Computed values

* AlPO4 (I-4): DFT-PBEsol density 2.141 g/cm^3, cell length a 5.050 Å, cell parameter along the c axis 7.417 Å, average nearest-neighbor distance at the 4-coordinate P site 1.533 Å; vs lab value: AlPO4 (phase not stated): density = 2566 kg/m³ (298 K)